First-principles data

According to r²SCAN+rVV10, the reaction RuCpEt(CO)2 → Ru(C5H5)Et(CO)* + CO* (RuCpEt(CO)2 = dicarbonyl(cyclopentadienyl)(ethyl)ruthenium) at a full inhibitor layer of acetylacetone (enol) (bound by Hacac → C5H7O2* + ½ H2; 3.4 per nm²) on bare TiN(100) (1.78 nm² cell) (remark: not checked against measurements; from a constrained structure, not a true saddle; its electronic state is in doubt) has a barrier height measured from the adsorbed state of 4.04 eV.
At the optB88-vdW//r²SCAN+rVV10 level, the reaction C6H11O* + H* → C6H12O at a full inhibitor layer of 3-hexyne (bound by hexyne + H* → C6H11*; 2.7 per nm²) on a-WO₃ with 4.1 OH/nm² (W native oxide model) (cell footprint 1.46 nm²) (remark: r2SCAN+rVV10 missed its lab check on layers' densities and losses; one patch of a glass that a learned potential made) shows an Ea of 1.76 eV, a reaction energy excluding product desorption of 0.49 eV, a reaction energy ΔE, products fully separated of 2.20 eV and a desorption energy of the gaseous by-product of 1.71 eV.